First-principles data

crystal; space group; method; result
PdY₂Te; R3m, No. 160; r²SCAN+rVV10; "absorptive part of the interband relative permittivity at 0.5 eV 33; absorptive part of the interband relative permittivity at 0.75 eV 34; absorptive part of the interband relative permittivity at 1 eV 22; absorptive part of the interband relative permittivity at 1.25 eV 24; absorptive part of the interband relative permittivity at 1.5 eV 16; absorptive part of the interband relative permittivity at 2 eV 6.5"
CaAu6Zn6; P6/mmm; r²SCAN; "absorptive part of the interband relative permittivity at 0.5 eV 139; absorptive part of the interband relative permittivity at 0.75 eV 72; absorptive part of the interband relative permittivity at 1 eV 58; absorptive part of the interband relative permittivity at 1.25 eV 51; absorptive part of the interband relative permittivity at 1.5 eV 31; absorptive part of the interband relative permittivity at 2 eV 16"
Sc2MgPd2; P4/mbm; r²SCAN; "absorptive part of the interband relative permittivity at 3 eV 9.5; absorptive part of the interband relative permittivity at 5 eV 7.7"
Y2SbP; R-3m; r²SCAN+rVV10; "absorptive part of the interband relative permittivity at 3 eV 9.8; absorptive part of the interband relative permittivity at 5 eV 8.7"
Al₂EuGe₂; P3̄m1, No. 164; r²SCAN; "absorptive part of the interband relative permittivity at 3 eV 22; absorptive part of the interband relative permittivity at 5 eV 15"
Sr3Au4; Immm; r²SCAN; "absorptive part of the interband relative permittivity at 0.5 eV 29; absorptive part of the interband relative permittivity at 0.75 eV 15; absorptive part of the interband relative permittivity at 1 eV 12; absorptive part of the interband relative permittivity at 1.25 eV 14; absorptive part of the interband relative permittivity at 1.5 eV 13; absorptive part of the interband relative permittivity at 2 eV 12"
PtSc; Pnma, No. 62; r²SCAN; "absorptive part of the interband relative permittivity at 0.5 eV 58; absorptive part of the interband relative permittivity at 0.75 eV 49; absorptive part of the interband relative permittivity at 1 eV 40; absorptive part of the interband relative permittivity at 1.25 eV 24; absorptive part of the interband relative permittivity at 1.5 eV 18; absorptive part of the interband relative permittivity at 2 eV 15"
KZrS2; R-3m; r²SCAN; "absorptive part of the interband relative permittivity at 3 eV 4.6; absorptive part of the interband relative permittivity at 5 eV 3.2"
In₆NiMgBa₂; R3̄m, No. 166; r²SCAN; "absorptive part of the interband relative permittivity at 0.5 eV 47; absorptive part of the interband relative permittivity at 0.75 eV 34; absorptive part of the interband relative permittivity at 1 eV 43; absorptive part of the interband relative permittivity at 1.25 eV 39; absorptive part of the interband relative permittivity at 1.5 eV 36; absorptive part of the interband relative permittivity at 2 eV 22"
LaCaSb₄; Cmmm, No. 65; r²SCAN+rVV10; "absorptive part of the interband relative permittivity at 3 eV 8.8; absorptive part of the interband relative permittivity at 5 eV 6.2"
PtRh₆Mo₂; Fmmm, No. 69; r²SCAN; "absorptive part of the interband relative permittivity at 3 eV 24; absorptive part of the interband relative permittivity at 5 eV 6.1"
Sc5TiN6; C2/m; r²SCAN; "absorptive part of the interband relative permittivity at 0.5 eV 4.8; absorptive part of the interband relative permittivity at 0.75 eV 1.3; absorptive part of the interband relative permittivity at 1 eV 0.59; absorptive part of the interband relative permittivity at 1.25 eV 0.31; absorptive part of the interband relative permittivity at 1.5 eV 0.15; absorptive part of the interband relative permittivity at 2 eV 0.45"